| Formula | System | Functional | Remark | Isotropic ¹⁷O hyperfine coupling [MHz] | Principal ¹⁷O hyperfine value (smallest in size) [MHz] | Principal ¹⁷O hyperfine value (middle in size) [MHz] | Principal ¹⁷O hyperfine value (largest in size) [MHz] |
|---|---|---|---|---|---|---|---|
| amorphous gallium-zinc oxide (1:1 Ga:Zn) | O atom (neighbours Ga at 1.93 Å (which has 4 O), Zn at 1.99 Å (4 O), Ga at 2.06 Å (3 O), Ga at 2.19 Å (5 O); 3.43 Å from the defect) at an O vacancy holding one H (charge 0; as H on metal; the missing O was bonded to 2 Ga and 1 Zn; nearest metals Ga at 1.8 Å, Ga at 1.8 Å, Ga at 3.5 Å, Zn at 3.6 Å and Zn at 3.6 Å) | DFT-r2SCAN | not checked against measurements; a learned potential made the glass; this form is never the stable one in HSE06 | -112 | -97.0 | -98.0 | -141 |